Computed values

Task: estimate the PET-MAD-S 1.6 (machine-learned potential) result for tetragonal hafnium germanate (space group I4̄m2).
Answer: lowest q = 0 optical phonon frequency ν_opt (minus sign if imaginary) 134.2 cm⁻¹, average κL at 300 K 10.79 W/m·K, phonon thermal conductivity perpendicular to the c-axis at 300 K 12.86 W/m·K, κL along the c axis at 300 K 6.668 W/m·K and average lattice thermal conductivity of the isotopically pure crystal at 300 K 10.84 W/m·K

Q: What does DFT (r2SCAN) give for rhombohedral MgZn₃SeTe₃ (space group R3m)?
A: The volume is 28.1 Å3/atom.

Q: What does LAK give for trigonal WTa₂Mo₆ (space group P3̄1m)?
A: The volume is 16.8 Å3/atom.

Q: What does rev-vdW-DF2 give for tetragonal SnC₅Si₂ (space group I4̄)?
A: The volume is 10.4 Å3/atom.